Compound  Case  Method  Remark  Result
β-Si3N4(0001) with 6.0 Cl and 6.0 NH per nm²  reaction Cl* + BuSH → SBu* + HCl (BuSH = butanethiol), 1.50 nm² cell, gas at 10 Pa  transition-state theory on rev-vdW-DF2//r2SCAN+rVV10  this method missed its lab check on sticking probabilities  base-10 logarithm of the per-site net rate in s⁻¹ at 150 °C, assuming no competing reactions -19.5; base-10 logarithm of the per-site net rate in s⁻¹ at 250 °C, assuming no competing reactions -16.0; base-10 logarithm of the per-site net rate in s⁻¹ at 350 °C, assuming no competing reactions -13.7; base-10 logarithm of the per-site net rate in s⁻¹ at 450 °C, assuming no competing reactions -12.0
the gas-phase oxidative addition MoCp(CO)(NO) + SiH2Cl2 → Mo(SiH2Cl)CpCl(CO)(NO)  -  ωB97M-V//ωB97X-D3(BJ) (ωB97X-V for some structures)  -  Eckart transmission coefficient for the highest-energy transition state at 100 °C 1; Eckart transmission coefficient for the highest-energy transition state at 200 °C 1; Eckart transmission coefficient for the highest-energy transition state at 300 °C 1; Eckart transmission coefficient for the highest-energy transition state at 400 °C 1
amorphous Al2SiO5  reaction Si-O + NH3 → Si-NH2 + H-O of one molecule with one Si-O bond, at one 1.57 Å bond picked for a low transition state, with the attacked Si bonded to 4 O, and the leaving O to 1 Si and 1 Al at an angle of 147° to the bond  r2SCAN on r2SCAN+rVV10 geometries  not checked against measurements; a learned potential made the glass; other bonds change too; the search is unsure in glasses with a metal  energy of the pre-reaction complex relative to the gas-phase molecule and the bare glass -0.53 eV
system of two uncharged Ag atoms in free space  lowest state found, E(AB) − E(A) − E(B)  scalar-relativistic MP2  not checked against measurements  interatomic potential at 1.8 Å 5.201 eV; interatomic potential at 2 Å 0.459 eV; interatomic potential at 2.2 Å -1.343 eV; interatomic potential at 2.4 Å -1.862 eV
a free-standing (-101) film of 8 cation layers cut from monoclinic (P21/c) ZrO2  with 3 × (O replaced by 2 F) on each face per 35 Å² cell  r2SCAN on r2SCAN+rVV10 geometries  not checked against measurements  surface energy per unit area (mean of both faces, relative to the crystal and free HF and H2O at 0 K) -1.11 J/m2; total energy referenced to the monoclinic (P21/c) bulk crystal and isolated HF and H2O at T = 0 K -305.6 meV per cation; surface reaction energy for HF on the bare film, per O swapped for 2 F with H2O eliminated (negative if downhill) -1.894 eV; abs. face-to-face vacuum-level offset 0.00 eV
cleavage of the Ge–H bond in the GeH2(SiH3)–H cluster model of SiGe by OH⁻ in aqueous solution  1 M etchant, +3 explicit H2O, direct reaction, no adduct formed  LC-ωPBE-D3(BJ)/SMD//B3LYP-D4  this method missed its lab check; ωB97M-V's barriers for Ge and SiGe are far above those from measured etch rates  overall free-energy barrier ΔG‡ (25 °C, largest climb from the reactants or any earlier minimum) 127.3 kJ mol⁻¹; log10 k (Eyring, per bond, k in s⁻¹, 25 °C, 1 M etchant) -9.5
amorphous In-Ga oxide (In:Ga = 1:1)  O atom (bonded to 3 Ga; 3.34 Å from the defect) at an O vacancy holding two H (charge +2; as one H on metal and a hydroxyl; the missing O was bonded to 1 In and 2 Ga; nearest metals In at 2.0 Å, Ga at 2.2 Å, Ga at 2.2 Å, Ga at 3.2 Å and In at 3.3 Å)  DFT (r2SCAN)  such values missed their lab check; a learned potential made the glass; the structure isn't a minimum in HSE06  ¹⁷O QCC (C_Q) 5.99 MHz; asymmetry parameter η of the electric field gradient tensor 0.39
decomposition of surface-bound Ru(OH)F4 to surface-bound RuOF4 and hydrogen adatom on Ru(0001)  -  harmonic transition-state theory on optB88-vdW//rev-vdW-DF2  the same calculation in rev-vdW-DF2 missed its lab check on barriers  log10 k_fwd (s⁻¹) at 200 °C 4.8; log10 k_fwd (s⁻¹) at 300 °C 6.2; log10 k_fwd (s⁻¹) at 400 °C 7.3; log10 of the reverse rate constant in s⁻¹ at 300 °C, per site at unit coverages 4.4